Simulation summary

Q: What does PBEsol+DMFT at 600 K with a fixed double counting, paramagnetic give for rhombohedral Tb2Mo2Fe15 intermetallic in R-3m, No. 166 (double counting: fixed, kelvin: 600) (remark: 4f levels left out; 4f moments left out)?
A: The DMFT gap in the paramagnetic phase is 0.0 eV, the mass enhancement m*/m from DFT+DMFT is 3.10, the Sommerfeld coefficient γ per formula unit from DMFT is 301.6 mJ/(mol K²), the local magnetic moment at long times in dynamical mean-field theory is 1.60 Bohr magnetons and the instantaneous local moment from dynamical mean-field theory is 2.31 Bohr magnetons.

Q: What does PBEsol+DMFT at 600 K with a fixed double counting, paramagnetic give for monoclinic hafnium molybdenum carbide Hf2Mo2C3 in C2/m, No. 12?
A: The DMFT gap in the paramagnetic phase is 0.0 eV, the mass enhancement m*/m from DFT+DMFT is 1.09, the Sommerfeld coefficient γ per formula unit from DMFT is 7.5 mJ/(mol K²), the largest DMFT instantaneous on-site magnetic moment (z component) is 1.74 Bohr magnetons and the largest long-lived local moment along one axis in paramagnetic DMFT is 0.11 Bohr magnetons.

Task: estimate the PBEsol+DMFT at 600 K with U = 6.4 eV and a fixed double counting, paramagnetic result for Co2Pt in P-3m1 (u: 6.4, double counting: fixed, kelvin: 600).
Answer: DMFT gap in the paramagnetic phase 0.0 eV, mass enhancement m*/m from DFT+DMFT 2.50, Sommerfeld coefficient γ per formula unit from DMFT 54.0 mJ/(mol K²), largest long-lived local moment along one axis in paramagnetic DMFT 1.10 Bohr magnetons and largest DMFT instantaneous on-site magnetic moment (z component) 1.72 Bohr magnetons

Task: estimate the r2SCAN+DMFT at 600 K with a fixed double counting, paramagnetic result for rhombohedral HfNbMnFe3 intermetallic in R3m, No. 160 (double counting: fixed, bands: r2scan, kelvin: 600).
Answer: DMFT gap in the paramagnetic phase 0.0 eV, largest long-lived local moment along one axis in paramagnetic DMFT 0.91 Bohr magnetons and largest DMFT instantaneous on-site magnetic moment (z component) 2.25 Bohr magnetons

Task: estimate the PBEsol+DMFT at 600 K with a fixed double counting, paramagnetic result for tetragonal LaYFe2Rh2GeSi3 in P4mm, No. 99 (double counting: fixed, bands: pbesol, kelvin: 600).
Answer: DMFT gap in the paramagnetic phase 0.0 eV, mass enhancement m*/m from DFT+DMFT 1.30, Sommerfeld coefficient γ per formula unit from DMFT 16.5 mJ/(mol K²), largest long-lived local moment along one axis in paramagnetic DMFT 0.40 Bohr magnetons and largest DMFT instantaneous on-site magnetic moment (z component) 1.75 Bohr magnetons

Q: What does PBEsol+DMFT at 600 K with a fixed double counting, paramagnetic give for cubic V3WFe8Ga4 intermetallic in Pm-3m, No. 221 (double counting: fixed, bands: pbesol, kelvin: 600)?
A: The DMFT gap in the paramagnetic phase is 0.0 eV, the mass enhancement m*/m from DFT+DMFT is 1.70, the Sommerfeld coefficient γ per formula unit from DMFT is 52.6 mJ/(mol K²), the largest long-lived local moment along one axis in paramagnetic DMFT is 0.38 Bohr magnetons and the largest DMFT instantaneous on-site magnetic moment (z component) is 1.79 Bohr magnetons.

Task: estimate the r2SCAN+DMFT at 600 K with a fixed double counting, paramagnetic result for tetragonal Fe3CuAl4 intermetallic in I4/mmm, No. 139 (double counting: fixed, bands: r2scan, kelvin: 600).
Answer: DMFT gap in the paramagnetic phase 0.0 eV, largest long-lived local moment along one axis in paramagnetic DMFT 0.35 Bohr magnetons and largest DMFT instantaneous on-site magnetic moment (z component) 1.60 Bohr magnetons

Q: What does r2SCAN+DMFT at 600 K with a fixed double counting, paramagnetic give for tetragonal ZrFe3Co8Al4 intermetallic in I4/mmm, No. 139 (double counting: fixed, kelvin: 600)?
A: The DMFT gap in the paramagnetic phase is 0.0 eV, the largest long-lived local moment along one axis in paramagnetic DMFT is 2.53 Bohr magnetons and the largest DMFT instantaneous on-site magnetic moment (z component) is 2.75 Bohr magnetons.

Q: What does PBEsol+DMFT at 600 K with a fixed double counting, paramagnetic give for Li2SrNiCuN2 in Amm2?
A: The DMFT gap in the paramagnetic phase is 0.0 eV, the mass enhancement m*/m from DFT+DMFT is 1.70, the Sommerfeld coefficient γ per formula unit from DMFT is 6.8 mJ/(mol K²), the largest DMFT instantaneous on-site magnetic moment (z component) is 1.09 Bohr magnetons and the largest long-lived local moment along one axis in paramagnetic DMFT is 0.30 Bohr magnetons.

Task: estimate the PBEsol+DMFT at 600 K, paramagnetic result for monoclinic ruthenium oxide Ru2O5 in C2/c, No. 15 (double counting: following, bands: pbesol, kelvin: 600).
Answer: DMFT gap in the paramagnetic phase 0.0 eV, mass enhancement m*/m from DFT+DMFT 1.32, Sommerfeld coefficient γ per formula unit from DMFT 12.2 mJ/(mol K²), largest long-lived local moment along one axis in paramagnetic DMFT 0.35 Bohr magnetons and largest DMFT instantaneous on-site magnetic moment (z component) 1.71 Bohr magnetons

Q: What does r2SCAN+DMFT at 600 K with a fixed double counting, paramagnetic give for CrNiSi in Pnma (double counting: fixed, bands: r2scan, kelvin: 600)?
A: The DMFT gap in the paramagnetic phase is 0.0 eV, the local magnetic moment at long times in dynamical mean-field theory is 2.11 Bohr magnetons and the instantaneous local moment from dynamical mean-field theory is 2.81 Bohr magnetons.

Q: What does PBEsol+DMFT at 600 K with U = 6.4 eV and a fixed double counting, paramagnetic give for tetragonal calcium iron nickel phosphide CaFeNiP2 in I-4m2, No. 119 (u: 6.4, double counting: fixed, bands: pbesol, kelvin: 600)?
A: The DMFT gap in the paramagnetic phase is 0.0 eV, the mass enhancement m*/m from DFT+DMFT is 2.13, the Sommerfeld coefficient γ per formula unit from DMFT is 26.0 mJ/(mol K²), the largest long-lived local moment along one axis in paramagnetic DMFT is 1.03 Bohr magnetons and the largest DMFT instantaneous on-site magnetic moment (z component) is 1.90 Bohr magnetons.

Q: What does r2SCAN+DMFT at 600 K with a fixed double counting, paramagnetic give for cubic Ti4FeCo intermetallic in F-43m, No. 216 (double counting: fixed, bands: r2scan, kelvin: 600)?
A: The DMFT gap in the paramagnetic phase is 0.0 eV, the mass enhancement m*/m from DFT+DMFT is 1.20, the Sommerfeld coefficient γ per formula unit from DMFT is 23.1 mJ/(mol K²), the largest long-lived local moment along one axis in paramagnetic DMFT is 0.23 Bohr magnetons and the largest DMFT instantaneous on-site magnetic moment (z component) is 1.80 Bohr magnetons.

Task: estimate the r2SCAN+DMFT at 600 K with a fixed double counting, paramagnetic result for CoNi3Be4 in I4/mmm.
Answer: DMFT gap in the paramagnetic phase 0.0 eV, mass enhancement m*/m from DFT+DMFT 1.21, Sommerfeld coefficient γ per formula unit from DMFT 3.6 mJ/(mol K²), largest DMFT instantaneous on-site magnetic moment (z component) 1.23 Bohr magnetons and largest long-lived local moment along one axis in paramagnetic DMFT 0.04 Bohr magnetons

Task: estimate the r2SCAN+DMFT at 600 K with a fixed double counting, paramagnetic result for tetragonal lanthanum chromium cobalt silicide LaCrCoSi2 in P4/nmm, No. 129 (double counting: fixed, bands: r2scan, kelvin: 600).
Answer: DMFT gap in the paramagnetic phase 0.0 eV and largest long-lived local moment along one axis in paramagnetic DMFT 1.14 Bohr magnetons

Task: estimate the r2SCAN+DMFT at 600 K with a fixed double counting, paramagnetic result for V5Fe4B2 in Cmmm (double counting: fixed, bands: r2scan, kelvin: 600).
Answer: DMFT gap in the paramagnetic phase 0.0 eV, largest long-lived local moment along one axis in paramagnetic DMFT 0.83 Bohr magnetons and largest DMFT instantaneous on-site magnetic moment (z component) 1.89 Bohr magnetons

Task: estimate the PBEsol+DMFT at 600 K with a fixed double counting, paramagnetic result for monoclinic magnesium chromium titanium nitride Mg2CrTiN4 in C2/m, No. 12 (double counting: fixed, bands: pbesol, kelvin: 600).
Answer: DMFT gap in the paramagnetic phase 0.0 eV, mass enhancement m*/m from DFT+DMFT 3.66, Sommerfeld coefficient γ per formula unit from DMFT 30.2 mJ/(mol K²), largest long-lived local moment along one axis in paramagnetic DMFT 1.68 Bohr magnetons and largest DMFT instantaneous on-site magnetic moment (z component) 2.38 Bohr magnetons

Task: estimate the r2SCAN+DMFT at 600 K with a fixed double counting, paramagnetic result for tetragonal Co2NiGa2 intermetallic in I4/mmm, No. 139 (double counting: fixed, bands: r2scan, kelvin: 600).
Answer: DMFT gap in the paramagnetic phase 0.0 eV, largest long-lived local moment along one axis in paramagnetic DMFT 0.69 Bohr magnetons and largest DMFT instantaneous on-site magnetic moment (z component) 1.52 Bohr magnetons

Q: What does r2SCAN+DMFT at 600 K with a fixed double counting, paramagnetic give for orthorhombic manganese carbide Mn2C in Pnnm, No. 58?
A: The DMFT gap in the paramagnetic phase is 0.0 eV, the largest DMFT instantaneous on-site magnetic moment (z component) is 2.54 Bohr magnetons and the largest long-lived local moment along one axis in paramagnetic DMFT is 1.70 Bohr magnetons.

Q: What does PBEsol+DMFT at 600 K with a fixed double counting, paramagnetic give for cubic Zr3TiMnRuO in F-43m, No. 216 (double counting: fixed, bands: pbesol, kelvin: 600)?
A: The DMFT gap in the paramagnetic phase is 0.0 eV, the mass enhancement m*/m from DFT+DMFT is 1.50, the Sommerfeld coefficient γ per formula unit from DMFT is 24.3 mJ/(mol K²), the local magnetic moment at long times in dynamical mean-field theory is 1.20 Bohr magnetons and the instantaneous local moment from dynamical mean-field theory is 2.48 Bohr magnetons.

Task: estimate the r2SCAN+DMFT at 600 K with a fixed double counting, paramagnetic result for hexagonal calcium cobalt carbide Ca3Co13C2 in P6/mmm, No. 191 (double counting: fixed, bands: r2scan, kelvin: 600).
Answer: DMFT gap in the paramagnetic phase 0.0 eV, largest long-lived local moment along one axis in paramagnetic DMFT 0.90 Bohr magnetons and largest DMFT instantaneous on-site magnetic moment (z component) 1.58 Bohr magnetons

Q: What does r2SCAN+DMFT at 600 K with a fixed double counting, paramagnetic give for monoclinic hafnium titanium carbide Hf2Ti3C4 in C2/m, No. 12?
A: The DMFT gap in the paramagnetic phase is 0.0 eV, the mass enhancement m*/m from DFT+DMFT is 1.06, the Sommerfeld coefficient γ per formula unit from DMFT is 5.6 mJ/(mol K²), the instantaneous local moment from dynamical mean-field theory is 1.5 Bohr magnetons and the local magnetic moment at long times in dynamical mean-field theory is 0.08 Bohr magnetons.

Task: estimate the PBEsol+DMFT at 600 K with a fixed double counting, paramagnetic result for monoclinic copper nickel gallium sulfide CuNiGa2S4 in Pc, No. 7 (double counting: fixed, bands: pbesol, kelvin: 600).
Answer: DMFT gap in the paramagnetic phase 0.0 eV, mass enhancement m*/m from DFT+DMFT 2.90, Sommerfeld coefficient γ per formula unit from DMFT 15.9 mJ/(mol K²), largest long-lived local moment along one axis in paramagnetic DMFT 0.53 Bohr magnetons and largest DMFT instantaneous on-site magnetic moment (z component) 1.02 Bohr magnetons

Task: estimate the PBEsol+DMFT at 600 K with a fixed double counting, paramagnetic result for tetragonal samarium cobalt germanide SmCoGe in P4/nmm, No. 129 (double counting: fixed, bands: pbesol, kelvin: 600) (remark: 4f levels left out; 4f moments left out).
Answer: DMFT gap in the paramagnetic phase 0.0 eV, mass enhancement m*/m from DFT+DMFT 2.00, Sommerfeld coefficient γ per formula unit from DMFT 18.1 mJ/(mol K²), largest long-lived local moment along one axis in paramagnetic DMFT 0.57 Bohr magnetons and largest DMFT instantaneous on-site magnetic moment (z component) 1.51 Bohr magnetons